Crystal & Space group & Case & Theory & Calculated energy gap [eV] \\
\hline
PbMn2Cl6 & P-31m & +1% uniaxial strain along [0001] & PBEsol & 1.66 \\